Calculated properties

## Cr2Rb2O7 (C2/c)
DFT (r2SCAN) results
K0: 20 GPa

## Hf2Ti3TaN6 (C2/m)
DFT (r2SCAN) results
K0: 286 GPa

## Al2MnW (P4mm)
DFT (r2SCAN) results
K0: 194 GPa

## Ba6Na16N (Im-3m)
DFT (r2SCAN) results
K0: 9 GPa

## MgGeB2O6 (C2/c)
DFT (r2SCAN) results
K0: 195 GPa

## MgBi4Te7 (P-3m1)
r²SCAN+rVV10 results
K0: 31 GPa

## CrFeCoO4 (P4122)
r²SCAN+U results
K0: 190 GPa

## Pd2Co (I4/mmm)
DFT (r2SCAN) results
K0: 177 GPa